formula; space group; system; method; remark; effective mass of electrons [m₀]
Hf2TiS6; #164; -; PBE+D3(BJ); doubtful: the gap is so narrow that the bands may be inverted; 0.82
GeSi2N4; #9; -; PBEsol; -; 0.49
CdHgMg2Se4; #25; -; PBE; -; 0.11
ScInAl2O6; #146; -; PBEsol; -; 0.41
Mo2SSe2Te; #156; +1% biaxial strain in the (0001) plane; WC; -; 0.66
Sr2ZrSnO6; P4/mbm; -; PBE; -; 0.37
Al6Sb5Bi; #115; -; optB88-vdW; -; 0.06
rock-salt CsBr; Fm-3m; -; LDA; -; 0.36
CaPbTi2O6; #99; -; PBEsol; -; 0.70
AgSbHf2O6; #146; -; optB88-vdW; doubtful: it relaxed to a cell whose proportions differ from the given one's by over 8%; 0.75
InAlO3; R3m; on the lattice of GaAlO3; PBEsol; -; 0.36
Na2Cd3Te4; #215; -; LDA; -; 0.09
cubic SrZrO3; #221; -; PBE; -; 0.49
double perovskite Cs2AgInF6; #225; -1.5% uniaxial strain along [001]; r²SCAN; -; 0.45
InGaPAs; I212121; -0.5% uniaxial strain along [010]; PBE; doubtful: the gap is so narrow that the bands may be inverted; 0.02
Au2ClBr; #109; -; PBE+D3(BJ); -; 0.78
Cd3ZnTe2Se2; #38; -; GLLB-SC; -; 0.09
InGaAl3P5; #44; -1.2% biaxial strain in the (010) plane; PBE+D4; -; 0.37
Sc3Ga2N5; #12; -2.25% biaxial strain in the (100) plane; PBEsol; -; 0.34
Mg2Zn3O5; #160; at 2 GPa; vdW-DF2; -; 0.23
W2Se3O; -; 2D form; PBE; -; 0.81
MgGa2S2Se2; C2; +2.25% biaxial strain in the (001) plane; PBE; -; 0.21
Ba2MgBr6; #164; -; GLLB-SC; -; 0.46
GeSi3O8; #12; +1% biaxial strain in the (001) plane, other dimensions held; PBE; -; 0.40